DFT results

[r2SCAN] CsFe(CN)3 [Fm-3m]: electron effective mass m* = 2.10 m_0
[r2SCAN] IrMg2 [I4/mcm]: avg. Bader vol. (Mg) = 7.2 Å3, avg. Bader vol. (Ir) = 41.4 Å3
[r2SCAN+rVV10] C11H9Cl2N3O4 [P-1]: C–Cl nearest-neighbor distance = 1.72 Å
[r2SCAN] GaTi7N2 [Fm-3m]: μ_0M_s = 0.13 T, spin polarisation at the Fermi level = -51 %
[r2SCAN] Mg4NiCu2 [R-3m]: atomic volume = 16.6 Å³/atom
[r2SCAN+rVV10] C20H17ClN2O4 [P1]: 2p-projected electron count per C site in the occupied bands = 2.8, occupied C 2p band center relative to the valence band maximum = -4.35 eV, 1s-projected electron count per H site in the occupied bands = 0.7, occupied H 1s band center relative to the valence band maximum = -5.36 eV, 2p-projected electron count per O site in the occupied bands = 4.7, occupied O 2p band center relative to the valence band maximum = -3.09 eV
[r2SCAN] Cu2NiSnSe4 [P1]: 5p-projected electron count per Sn site in the occupied bands = 2.0, 4p-projected electron count per Se site in the occupied bands = 4.7, occupied Se 4p band center relative to the valence band maximum = -3.75 eV
[r2SCAN+rVV10] SrRbCl3 [Pnma]: avg. Bader vol. (Rb) = 28.9 Å3, avg. Bader vol. (Sr) = 18.5 Å3, avg. Bader vol. (Cl) = 37.9 Å3
[r2SCAN+U] Ni2CuNaF8 [Cmmm]: electron effective mass along the b axis = 0.81 m_0, effective electron mass in the a direction = 4.8 m_0
[r2SCAN] ScPd2Al [P63/mmc]: absorption cross section per unit volume of a small sphere in water from 400 to 700 nm = 21 μm²/μm³, absorption cross section per unit volume of a small sphere in water from 700 to 1350 nm = 6.0 μm²/μm³
[r2SCAN] LuBiB2O6 [R-3]: VB1–VB2 splitting = 0.68 eV
[r2SCAN+rVV10] In6PdSb2 [P-62m]: mean Bader charge on palladium atoms = -0.87 e, mean Bader charge on indium atoms = 0.34 e, mean Bader charge on antimony atoms = -0.57 e
[r2SCAN+U] TiW3(PO4)6 [P1]: P–O nearest-neighbor distance = 1.50 Å, W–O nearest-neighbor distance = 1.88 Å, Ti–O nearest-neighbor distance = 1.91 Å
[r2SCAN] Ga5Zn2Sc4 [P2/m]: unscreened Drude plasma energy = 3.94 eV, lowest bare plasma energy over all polarisations = 3.29 eV, lowest volume plasmon energy Ep = 14.33 eV, solar absorptance of an opaque sample = 41 %, visible transmittance T_vis at a film thickness of 10 nm = 28 %, hyperbolic bandwidth = 0.00 eV
[r2SCAN] Ga12Rh6Sr [R-3m]: atomic volume = 16.8 Å³/atom
[r2SCAN] Au2PdBa2 [C2/m]: absorption cross section per unit volume of a small sphere in water from 400 to 700 nm = 23 μm²/μm³, absorption cross section per unit volume of a small sphere in water from 700 to 1350 nm = 9.3 μm²/μm³
[r2SCAN+rVV10] C2H6Cd3I6N2O2 [Pnnm]: electron effective mass along the c axis = 0.83 m_0, effective electron mass in the a direction = 2.2 m_0
[r2SCAN+rVV10] C12H10Dy2O16 [P-1]: C11 = 57.7 GPa, C12 = 45.3 GPa, C13 = 34.0 GPa, C22 = 101 GPa, C23 = 59.3 GPa, C33 = 121 GPa
[r2SCAN] Ca2ZnSnO5 [Cmc21]: effective hole mass parallel to a = 1.6 m_0, hole effective mass along the c axis = 4.6 m_0, b-axis hole mass mh,b = 18 m_0
[r2SCAN] CoFe2V [F-43m]: atomic volume = 11.8 Å³/atom
[r2SCAN+rVV10] PbBa2SbAs [P2_1/m]: electric field gradient Vzz at Pb = -18.1 ×10²¹ V/m², quadrupole asymmetry parameter for lead = 0.49, electric field gradient Vzz at Sb = -32.7 ×10²¹ V/m², quadrupole asymmetry parameter for antimony = 0.49, absolute value of the nuclear quadrupole coupling constant of antimony = 429 MHz, highest Sb NQR frequency = 123 MHz
[r2SCAN+SOC] Ag2MgC2O6 [C2/m]: spin-orbit-induced spin splitting in the valence band = 0.00 meV, spin-splitting coefficient αVB = 0.00 eV Å, spin-orbit-induced spin splitting in the conduction band = 0.00 meV, conduction-band spin-splitting coefficient α = 0.00 eV Å
[r2SCAN+U] Tc2FeF8 [P-1]: avg. Bader vol. (Fe) = 9.8 Å3, avg. Bader vol. (Tc) = 11.8 Å3, avg. Bader vol. (F) = 14.3 Å3
[r2SCAN] Ba2LuIrO6 [Fm-3m]: ratio of bulk to shear moduli (K/G) = 1.86, compressional wave velocity = 5.62 km/s, shear sound velocity = 3.15 km/s, mean sound velocity vm = 3.50 km/s, Debye temp. = 430 K, glass limit of κ_lat = 1.1 W/m·K
[r2SCAN] Nb5Rh6Ga [Immm]: 4d-projected electron count per Nb site in the occupied bands = 4.1, occupied Nb 4d band center relative to the Fermi level = -2.84 eV, 4d-projected electron count per Rh site in the occupied bands = 8.2, occupied Rh 4d band center relative to the Fermi level = -3.28 eV, 4s-projected electron count per Ga site in the occupied bands = 1.1, occupied Ga 4s band center relative to the Fermi level = -7.57 eV
[r2SCAN] YGeSe [P4/nmm]: electric field gradient Vzz at Se = -3.79 ×10²¹ V/m², quadrupole asymmetry parameter for selenium = 0.00
[r2SCAN+rVV10] (C6H4O2)(C6I2F4) [P-1]: band-gap shift per unit pressure = -144 meV/GPa, computed band-gap deformation potential dE_g/d ln V = 1.64 eV, computed V(∂Eg^dir/∂V) = 0.90 eV, B = 11.4 GPa
[r2SCAN] AlInPd4Y2 [P-3m1]: 4d-projected electron count per Y site in the occupied bands = 1.9, occupied Y 4d band center relative to the Fermi level = -2.50 eV, 4d-projected electron count per Pd site in the occupied bands = 9.3, occupied Pd 4d band center relative to the Fermi level = -3.34 eV, 5s-projected electron count per In site in the occupied bands = 1.2, occupied In 5s band center relative to the Fermi level = -6.12 eV
[r2SCAN+rVV10] Pb6O10BN [Pmmn]: computed smallest direct gap = 2.46 eV, computed fundamental gap including spin–orbit effects = 2.43 eV
[r2SCAN+rVV10] HgCsBr3 [P3_121]: m* of holes parallel to the (001) plane = 1.2 m_0, hole effective mass along the c axis = 1.7 m_0
[r2SCAN+rVV10] Bi3CmS6 [P2_1/m]: splitting between the top valence band and the next same-spin band = 0.07 eV
[r2SCAN+U shifted to the HSE06 gap] BiFeVO5 [P-1]: computed onset–gap separation (E_onset − E_gap) = 0.10 eV, lowest photon energy with direct absorption coefficient α_dir ≥ 10 μm⁻¹ = 3.69 eV, absorption coefficient at 589 nm from direct transitions = 0.00 per μm, ideal solar cell efficiency η (thickness L = 0.5 μm, direct absorption) = 13.5 %